crystal & system & method & remark & minimum incident He ion energy to reach the recoil threshold [eV] & minimum incident Ne ion energy to reach the recoil threshold [eV] & minimum incident Ar ion energy to reach the recoil threshold [eV] & minimum incident Kr ion energy to reach the recoil threshold [eV] & minimum incident Xe ion energy to reach the recoil threshold [eV] & incident e⁻ energy at the onset of ejection by direct momentum transfer [keV] \\
\hline
Si(100)-(2×1) surface with all dimers doubly occupied by F (one per dimer atom) & recoil ejection of F from the surface, primary knock-on atom F in the topmost position, 1 F–Si bond to the slab, directed along the normal toward vacuum, 1.18 nm² cell, 0 K & r2SCAN molecular dynamics & this method missed its lab check on differences between elements' cohesive energies; from the kinematics of one elastic head-on hit from behind, so not a sputtering threshold & 11.8 & 6.79 & 7.76 & 11.3 & 15.4 & 55.7 \\